Simulation summary

LDA gives MnCo [Amm2] a net magnetization of 0.00 μ_B/atom. GGA-PBEsol gives CaZnO2 [C2/m] a V/N of 11.7 Å3/atom. GGA-PBE gives ScAg2 [I4/mmm] (+1% uniaxial strain along [110]) a softest optical mode frequency at q = 0 (negative if unstable) of 113.7 cm-1. GGA-PBEsol predicts that ordered Al0.75Ga0.25As [P-43m] ((111)-plane biaxial strain: -2.25%, cell clamped out of plane) has an average nearest-neighbor distance of 2.417 Å, a minimum first-shell coordination distance d_min of Ga of 2.418 Å and a longest Ga bond length in the first coordination shell of 2.435 Å. PET-OMat-S (machine-learned potential) gives NbNiAl2 [I-4m2] a V/N of 14.8 Å3/atom. HSE gives Li2VSe2 [P-4m2] a net magnetization of 0.60 μ_B/atom. GGA-PBEsol gives Fe3PtNi8 [Pmmm] a length of lattice vector a of 3.543 Å, a lattice parameter b of 3.545 Å, a c-axis length of 10.56 Å, a density ρ of 10.42 g/cc, an average nearest-neighbor distance of 2.468 Å and a minimum first-shell coordination distance d_min of Pt of 2.506 Å. GGA-PBE gives ordered NiGe0.5Si0.5 [Pmn21] (ε_[001] = +1.2%, uniaxial) a theoretical electronic band gap of 0.00 eV.